{"compound": "amorphous InGaZnO4 (cooled at 270 K/ps)", "system": "O atom (bonded to 1 In, 2 Ga and 1 Zn; 2.96 Å from the defect) at interstitial H (charge -1; as H on metal; nearest metals Zn at 1.7 Å, In at 1.9 Å, Zn at 2.6 Å, Ga at 2.8 Å and Ga at 3.0 Å)", "method": "LAK on r2SCAN geometries", "remark": "such values missed their lab check; a learned potential made the glass; usually not the lowest form at this charge", "¹⁷O quadrupolar coupling constant C_Q [MHz]": 2.40}